amorphous ternary oxide containing indium and gallium in a mole ratio of 1 to 5, Ga atom (bonded to 4 O at 1.84 to 1.90 Å) (the higher in coupling of 2 such), quenched structure 5, no defects / LAK on r²SCAN geometries (remark: such values missed their lab check; a learned potential made the glass) / NQCC C_Q for Ga-71 -10.1 MHz
amorphous Ga-Zn oxide (Ga:Zn = 5:1), Ga atom (bonded to 4 O; 3.01 Å from the defect) at an O vacancy (charge +2; the missing O was bonded to 3 Ga; nearest metals Ga at 1.5 Å, Ga at 2.0 Å, Ga at 2.8 Å, Ga at 3.0 Å and Ga at 3.4 Å) / r2SCAN meta-GGA (remark: such values missed their lab check; a learned potential made the glass) / NQCC C_Q for Ga-71 -22.6 MHz / asymmetry parameter η of the electric field gradient tensor 0.07